Q: What does r2SCAN+rVV10 give for the ligand transfer F* + AlCl(CH3)2 → CH3* + AlFCl(CH3), which hands CH3 to a top Al atom (originally bonded to 2 O and 2 F; already with 1 CH3 in place of as many F) on surface-fluorinated α-Al2O3(0001), 10.2 F nm⁻² (1.37 nm² cell) (remark: the ligand ends on another atom; the starting surface has a lower form)?
A: The C-Al distance in the product between the atoms that were meant to bond is 4.83 Å.